At the PBE level, Ba<sub>2</sub>PdTeO<sub>6</sub> [Fm-3m, #225] shows a density of 6.92 g/cm³, an energy above competing phases of 80 meV/atom, a cohesive energy of 4.52 eV/atom and a states at Fermi level of 0.30 per eV per atom.

At the r²SCAN+rVV10 level, BaNiSb [P6<sub>3</sub>/mmc, #194] shows an energy of formation of -0.70 eV/atom.

According to r²SCAN+U, Li<sub>4</sub>CuFe<sub>3</sub>O<sub>8</sub> [R-3m, #166] has a net moment of 0.00 μB/atom.

According to r²SCAN+rVV10, Tl<sub>2</sub>Cd<sub>2</sub>ICl<sub>5</sub> [Imm2, #44] has an energy of formation of -1.22 eV/atom.

At the PBE level, NaInF<sub>4</sub> [I4<sub>1</sub>/amd, #141] (compare: structure) shows a band gap in PBE of 3.40 eV.

At the PBE level, CeRh<sub>6</sub>Sb [Fm-3m, #225] shows a volume of 16.0 Å³/atom.

According to r²SCAN+D4, BPH<sub>2</sub>F<sub>6</sub> [P2<sub>1</sub>/m, #11] has a volume of 11.5 Å³/atom.

At the PBEsol+DMFT at 600 K level, MgMnTe2 [P-3m1] (double counting: following, kelvin: 600) shows a magnetic ions' share of the states at the poorer edge of that gap of 2 %.

At the r²SCAN+rVV10 level, SrFe2Se4 [I4/m] shows a density of 4.95 g/cm³, an energy above competing phases of 27 meV/atom and a cohesive energy of 4.14 eV/atom.

According to r2SCAN, Sr<sub>3</sub>Ge<sub>2</sub>O<sub>4</sub>Te<sub>3</sub> [R3m, #160] has an electronic permittivity by r2SCAN of 5.01.

At the r²SCAN linear response level, NdCrOS [R-3m, #166] (transition: Néel) shows a mean-field Néel temperature by linear response of 1180 K and a Curie-Weiss temperature by linear response of -2424 K.

At the r²SCAN+rVV10 level, TlScZrS<sub>6</sub> [C2/m, #12] shows an energy of formation of -1.32 eV/atom.

At the r²SCANh level, TiVF6 [R-3] shows a largest atomic moment of 2.13 μB, a magnetisation of 0.31 T and a lead of parallel spins over the best other order of 1 meV per magnetic atom.

At the r2SCAN level, AlSbO<sub>4</sub> (aluminum antimonate) [I4<sub>1</sub>md, #109] shows a volume of 10.2 Å³/atom.

At the r2SCAN level, Rb<sub>3</sub>KAs<sub>2</sub>O<sub>5</sub> [Cm, #8] shows a density of 3.79 g/cm³, an energy above competing phases of 33 meV/atom and a cohesive energy of 3.79 eV/atom.

At the vdW-DF3-opt2 level, RhSeCl [P3m1] shows a net moment of 0.00 μB/atom.